Calculated properties

According to DFT (r2SCAN), ScZr2Ag in P4mm has an intraband plasma frequency of 2.91 eV, a root-mean-square Fermi velocity of 3.17 ×10⁵ m/s, a ρ$_{0}$ × λ of 19.3 ×10⁻¹⁶ Ω m², a minimum unscreened plasma frequency of 2.62 eV, a ħω_p (max) of 3.05 eV and a figure of merit ρλ along the optimal transport axis of 17.2 ×10⁻¹⁶ Ω m².